DFT results

r2SCAN meta-GGA run on BaHf₂N₃ (P3̄m1) finished: formation enthalpy = -1.67 eV atom⁻¹
r2SCAN meta-GGA run on PtAuInBi (P3m1) finished: formation enthalpy = -0.29 eV atom⁻¹
r2SCAN meta-GGA run on CoBO₃ (P6₃22) finished: formation enthalpy = -1.79 eV atom⁻¹
r2SCAN+rVV10 run on In5Se2S4 (R-3m) finished: formation enthalpy = -0.64 eV atom⁻¹